First-principles data

Calculations on rhombohedral AuAgAl (space group R3m, rhombohedral) with GGA-PBE yield an average DOS within approximately ±0.2 eV of the Fermi level of 0.253 states/eV per atom and an average band velocity magnitude at E<sub>F</sub> of 10.54 10⁵ m/s.
With GGA-PBEsol, we obtain for the (111) surface of L12 Ni3Fe (space group Pm-3m) (4.0 Å film) (remark: doubtful) an average DOS within approximately ±0.2 eV of the Fermi level of 1.126 states/eV per atom and a spin polarization near the Fermi level of -74.09 %.
With GGA-PBE, we obtain for monoclinic ordered TiGe<sub>0.5</sub>Si<sub>1.5</sub>(100) surface (space group C2, monoclinic) (t<sub>film</sub> = 8.4 Å) an average DOS within approximately ±0.2 eV of the Fermi level of 0.463 states/eV per atom.
With GGA-PBE, we obtain for orthorhombic rhodium monogermanide(001) surface (space group Pnma, orthorhombic) (t<sub>film</sub> = 13.0 Å) an average DOS within approximately ±0.2 eV of the Fermi level of 0.449 states/eV per atom.
Calculations on trigonal Hf<sub>2</sub>ZrC<sub>3</sub> (space group P-3m1, trigonal) with optB88-vdW yield an average DOS within approximately ±0.2 eV of the Fermi level of 0.138 states/eV per atom.
Calculations on the (110) surface of VFe (space group Pm-3m) (4.0 Å film) with r²SCAN+rVV10 (remark: doubtful) yield an average DOS within approximately ±0.2 eV of the Fermi level of 0.737 states/eV per atom, a spin polarization near the Fermi level of -13.84 % and a largest local magnetic moment (spin contribution) of 2.117 μB.
With rev-vdW-DF2, we obtain for L10 PdPt(110) surface (t<sub>film</sub> = 9.7 Å) an average DOS within approximately ±0.2 eV of the Fermi level of 1.813 states/eV per atom.
Calculations on a film, in (110) orientation, of PdZnAl (~8 Å thick, outermost Zn replaced by Hg) with GGA-PBEsol yield an average DOS within approximately ±0.2 eV of the Fermi level of 0.456 states/eV per atom.